First-principles data

We ran r²SCAN on V_Ga at the P core of the 90° Lomer dislocation in GaP (gallium phosphide) [F-43m] (Burgers vector 1/2⟨110⟩, line along ⟨110⟩, glide plane (001), core structure: 5/7 ring, one defect per 15.4 Å of line) (remark: not checked against measurements; includes the potential of a charged line, which depends on the cell; the crystal between the cell's cores is strongly sheared) and found that its (-1/-3) transition level above the bulk valence band maximum for the defect at the dislocation core is 0.90 eV.
When the In vacancy at the P core of the perfect 60° dislocation in InP [F-43m] (Burgers vector 1/2⟨110⟩, line along ⟨110⟩, glide plane (111), core structure: glide set, with a 5/7 ring and a single period, one defect per 16.7 Å of line) is calculated with r²SCAN (remark: not checked against measurements; a neighbour fills the vacancy at the core or in the bulk), the charge transition level ε(+3/+1) in the bulk, relative to the VBM is 0.07 eV and the charge transition level ε(+1/-3) in the bulk, relative to the VBM is 0.80 eV.
We ran HSE06 on r²SCAN geometries on interstitial Cu at the As core of the 90° Shockley partial in AlAs [F-43m] (Burgers vector 1/6⟨112⟩, line along ⟨110⟩, glide plane (111), core structure: glide set, with the double-period reconstruction, one defect per 16.1 Å of line) (remark: not checked against measurements; includes the potential of a charged line, which depends on the cell) and found that its (-1/-3) transition level above the bulk valence band maximum for the defect at the dislocation core is 1.08 eV.
We ran r²SCAN on Si substituting for Al at the Al core of a 30° Shockley partial in AlSb (aluminum antimonide) [F-43m] (Burgers vector 1/6⟨112⟩, line along ⟨110⟩, glide plane (111), core structure: glide set, with its core atoms paired along the line, one defect per 17.5 Å of line) (remark: not checked against measurements) and found that its charge transition level ε(+1/0) in the bulk, relative to the VBM is 1.23 eV and its charge transition level ε(0/-1) in the bulk, relative to the VBM is 1.39 eV.